DFT results

At the LAK level, the Ag-Ir compound AgIr (space group P4/mmm) (remark: doubtful: the cell and its end members may not have kept one structure) shows an energy of mixing from Ir and Ag in the Fm-3m structure of 462.4 meV/atom.